Calculated properties

compound	symmetry	method	remark	result
Cs₈SeSTe₂	#10	PET-OMat-S (machine-learned potential)	-	shear modulus (Hill average) 3.73 GPa; Young's modulus (Hill average) 10.05 GPa; Poisson's ratio (Hill average) 0.345; longitudinal speed of sound in a polycrystal 2.092 km/s; transverse speed of sound in a polycrystal 1.017 km/s; elastic Debye temperature 89.58 K
SrPd2In	Pmmn	SevenNet-l3i5 (machine-learned potential)	-	shear modulus (Hill average) 16.52 GPa; Young's modulus (Hill average) 44.23 GPa; energy relative to the P63/mmc structure -4.19 meV/atom; Poisson's ratio (Hill average) 0.339; longitudinal speed of sound in a polycrystal 3.070 km/s; transverse speed of sound in a polycrystal 1.515 km/s
Sc-Os-Pd compound Sc₅OsPd₄	#123	SevenNet-l3i5 (machine-learned potential)	-	shear modulus (Hill average) 25.51 GPa; Young's modulus (Hill average) 71.76 GPa; elastic constant C11 152.5 GPa; elastic constant C12 113.0 GPa; elastic constant C13 116.1 GPa; elastic constant C33 155.7 GPa
Ca-Au-In compound CaAuIn₃	#107	MACE-MPA-0 (machine-learned potential)	-	shear modulus (Hill average) 12.54 GPa; Young's modulus (Hill average) 34.50 GPa; elastic constant C11 53.58 GPa; elastic constant C12 41.42 GPa; elastic constant C13 38.79 GPa; elastic constant C33 75.31 GPa
Hf2NbGeO8	Cmmm	r²SCAN	-	shear modulus (Hill average) 113.9 GPa; Young's modulus (Hill average) 290.4 GPa; Poisson's ratio (Hill average) 0.274; longitudinal speed of sound in a polycrystal 6.865 km/s; transverse speed of sound in a polycrystal 3.829 km/s; elastic Debye temperature 561.0 K
hafnium zirconium vanadium nitride Hf₂ZrVN₄	#47	MACE-MPA-0 (machine-learned potential)	-	shear modulus (Hill average) 119.0 GPa; Young's modulus (Hill average) 308.2 GPa; Poisson's ratio (Hill average) 0.295; longitudinal speed of sound in a polycrystal 6.313 km/s; transverse speed of sound in a polycrystal 3.406 km/s; elastic Debye temperature 505.4 K
FeSeO₄	#63	CHGNet 0.3.0 (machine-learned potential)	not the ground state; doubtful: it relaxed to a cell whose proportions differ from the given one's by over 8%	shear modulus (Hill average) 38.47 GPa; Young's modulus (Hill average) 95.89 GPa; Poisson's ratio (Hill average) 0.246; longitudinal speed of sound in a polycrystal 5.043 km/s; transverse speed of sound in a polycrystal 2.926 km/s; elastic Debye temperature 419.4 K
cobalt lanthanum carbide CoLa₂C₂	#139	MACE-MPA-0 (machine-learned potential)	-	shear modulus (Hill average) 30.65 GPa; Young's modulus (Hill average) 82.47 GPa; elastic constant C11 130.5 GPa; elastic constant C12 66.00 GPa; elastic constant C13 59.28 GPa; elastic constant C33 174.7 GPa
SiBi₄Se₇	#164	BEEF-vdW	-	shear modulus (Hill average) 12.79 GPa; Young's modulus (Hill average) 31.71 GPa; elastic constant C11 68.53 GPa; elastic constant C12 16.90 GPa; elastic constant C13 8.23 GPa
Hg3Zn3SeTe5	P3m1	Stillinger-Weber (force field)	-	shear modulus (Hill average) 17.59 GPa; Young's modulus (Hill average) 47.16 GPa; elastic constant C11 71.56 GPa; elastic constant C12 37.52 GPa; elastic constant C13 35.86 GPa; elastic constant C33 81.85 GPa
Ga3BN2As2	Pm	MACE-MPA-0 (machine-learned potential)	-	shear modulus (Hill average) 37.36 GPa; Young's modulus (Hill average) 95.78 GPa; Poisson's ratio (Hill average) 0.282; longitudinal speed of sound in a polycrystal 4.730 km/s; transverse speed of sound in a polycrystal 2.608 km/s; elastic Debye temperature 350.6 K
La-Ni-Pd-In compound LaNiPd₃In	#160	PET-OMat-S (machine-learned potential)	-	shear modulus (Hill average) 30.74 GPa; Young's modulus (Hill average) 84.38 GPa; elastic constant C11 158.4 GPa; elastic constant C12 93.16 GPa; elastic constant C13 74.96 GPa; elastic constant C33 189.1 GPa